Computed values

Task: estimate the r²SCAN result for GeO2 (space group I-42d).
Answer: density 3.62 g/cm³ and cohesive energy 4.93 eV/atom
Experiment gives GeO2 (amorphous) a density of 3.604 g/cm³. Experiment gives GeO2 (phase not stated) a cohesive energy of 340.9 kcal/mol (atomization energy per formula unit).

Task: estimate the r2SCAN+rVV10 result for GeMoO5 (space group Pbcn).
Answer: density 5.43 g/cm³, energy above competing phases 71 meV/atom and cohesive energy 5.41 eV/atom

Q: What does r2SCAN+rVV10 give for BiGeSe4 (space group P63/mmc)?
A: The density is 6.53 g/cm³, the energy above competing phases is 281 meV/atom, the cohesive energy is 2.95 eV/atom and the states at Fermi level is 0.37 per eV per atom.

Q: What does r2SCAN+rVV10 give for YIn2N3 (space group Cmc21)?
A: The density is 6.15 g/cm³, the energy above competing phases is 94 meV/atom and the cohesive energy is 4.69 eV/atom.

Task: estimate the r2SCAN+U+rVV10 result for VN2O7 (space group Pbca) (no spin).
Answer: density 2.34 g/cm³

Q: What does r²SCAN give for Ti6ThN2 (space group P-421m)?
A: The density is 6.39 g/cm³, the cohesive energy is 5.79 eV/atom and the states at Fermi level is 0.634 per eV per atom.

Task: estimate the r²SCAN result for FeNi2 (space group Cmmm).
Answer: density 8.74 g/cm³, energy above competing phases 12 meV/atom, cohesive energy 4.77 eV/atom and states at Fermi level 0.77 per eV per atom
When FeNi2 (awaruite, Pm-3m) is measured, the density is 8.1 g/cm³ (natural mineral, specific gravity, minor Co, S and SiO2).

Task: estimate the r²SCAN result for Ni3FeGe4 (space group R3).
Answer: density 8.54 g/cm³, energy above competing phases 160 meV/atom, cohesive energy 4.32 eV/atom and states at Fermi level 0.29 per eV per atom

Q: What does r²SCAN give for Sc3Si5 (space group Cmcm) (non-spin-polarized)?
A: The density is 3.34 g/cm³, the cohesive energy is 5.01 eV/atom and the states at Fermi level is 0.45 per eV per atom.

Task: estimate the r2SCAN+rVV10 result for MnSb2Se5 (space group P63/mmc).
Answer: density 5.62 g/cm³, energy above competing phases 98 meV/atom, cohesive energy 3.16 eV/atom and states at Fermi level 0.02 per eV per atom

Q: What does r2SCAN+rVV10 give for Ta4TiSe2S6 (space group P63/mmc)?
A: The density is 7.79 g/cm³, the energy above competing phases is -5 meV/atom, the cohesive energy is 6.10 eV/atom and the states at Fermi level is 0.29 per eV per atom.

Q: What does r²SCAN give for Pt2Co4Ba (space group P-3)?
A: The density is 10.46 g/cm³, the energy above competing phases is 57 meV/atom, the cohesive energy is 4.93 eV/atom and the states at Fermi level is 0.41 per eV per atom.

Q: What does r²SCAN give for CrTiGe (space group P-62m)?
A: The density is 6.34 g/cm³, the cohesive energy is 4.46 eV/atom and the states at Fermi level is 0.422 per eV per atom.

Task: estimate the r²SCAN result for VTi2N3 (space group P2/c).
Answer: density 5.59 g/cm³, energy above competing phases 27 meV/atom, cohesive energy 6.45 eV/atom and states at Fermi level 0.37 per eV per atom

Q: What does r²SCAN give for Mn6WO12 (space group R-3)?
A: The density is 5.99 g/cm³, the energy above competing phases is 67 meV/atom and the cohesive energy is 5.31 eV/atom.

Task: estimate the r2SCAN+U result for FeO (space group C2/c).
Answer: density 5.67 g/cm³ and energy above competing phases 93 meV/atom
In experiments on FeO (cubic, Fm-3m), the density is 6 g/cm³ (298 K).

Task: estimate the r²SCAN result for In2Pd5Ni (space group I4mm).
Answer: density 11.00 g/cm³, energy above competing phases 43 meV/atom, cohesive energy 4.16 eV/atom and states at Fermi level 0.32 per eV per atom

Task: estimate the r²SCAN result for ScInO3 (space group R3c).
Answer: density 5.64 g/cm³ and cohesive energy 5.80 eV/atom

Task: estimate the r²SCAN result for V2Ti4Sc2Sr7Sb2O17 (space group I4/mmm).
Answer: density 5.15 g/cm³, energy above competing phases 37 meV/atom, cohesive energy 6.03 eV/atom and states at Fermi level 0.10 per eV per atom

Q: What does r²SCAN give for Ni4MoP (space group P21/m)?
A: The density is 8.85 g/cm³, the energy above competing phases is 56 meV/atom, the cohesive energy is 4.86 eV/atom and the states at Fermi level is 1.08 per eV per atom.

Task: estimate the r²SCAN result for RuNiW (space group Ama2).
Answer: density 14.33 g/cm³, energy above competing phases 58 meV/atom, cohesive energy 6.30 eV/atom and states at Fermi level 0.67 per eV per atom

Task: estimate the r²SCAN result for Au3PdV (space group Cm).
Answer: density 15.21 g/cm³, energy above competing phases -16 meV/atom, cohesive energy 3.98 eV/atom and states at Fermi level 0.39 per eV per atom

Q: What does r2SCAN+rVV10 give for GaGeCO6 (space group P21/c)?
A: The density is 3.54 g/cm³, the energy above competing phases is 106 meV/atom and the cohesive energy is 5.13 eV/atom.

Q: What does r²SCAN give for Pb2HgLi (space group R-3m)?
A: The density is 9.57 g/cm³, the energy above competing phases is 107 meV/atom, the cohesive energy is 2.00 eV/atom and the states at Fermi level is 0.36 per eV per atom.